Task: estimate the r2SCAN result for NiIr₂Ge₃ (R-3c, no. 167).
Answer: quadrupole coupling size (Ge) 37.9 MHz and highest NQR line (Ge) 6.19 MHz